First-principles data

Ca4 Ge1 O8 Si1 [F222] by DFT-PBEsol -> electron effective mass 0.44 m_e
Pb3 S4 Se2 Sn3 [P1] by DFT (LDA) (remark: doubtful) -> electron effective mass 0.24 m_e
Mg3BN3 [P4/mmm] by DFT (r2SCAN) -> electron effective mass 0.30 m_e
Ca1 O1 Te1 Zn1 [P63mc] by DFT (r2SCAN) -> electron effective mass 0.27 m_e
RbSnInCl6 [P312] by optPBE-vdW -> electron effective mass 1.05 m_e
hafnium germanate [C2221] by DFT-PBEsol -> electron effective mass 0.73 m_e
CsIrO2 (cesium iridium oxide) [P-3m1] by DFT-PBEsol -> electron effective mass 0.49 m_e
Ge1 S2 Sn1 [Pm] by TASK -> electron effective mass 0.31 m_e
BaCa2S3 [Immm] by hybrid DFT (HSE06) (remark: doubtful) -> electron effective mass 0.42 m_e
O4 Si1 Sn1 [C2221] by mTASK -> electron effective mass 0.70 m_e
Mg2 O3 S1 Zr1 [Cm] by DFT-PBEsol -> electron effective mass 0.57 m_e
Cd4 Se2 Te3 Zn1 [R3m] by hybrid DFT (HSE06) -> electron effective mass 0.11 m_e
AuCuIn2Te4 (gold copper indium telluride) [I-42m] by HISS -> electron effective mass 0.07 m_e
Ca2 Si1 Te4 [I-42m] by DFT (r2SCAN) -> electron effective mass 0.64 m_e
Ga3BP4 [Pmm2] by DFT (LDA) -> electron effective mass 0.37 m_e
As1 Cl3 F2 Fr2 O1 [Cm] by LMBJ -> electron effective mass 1.74 m_e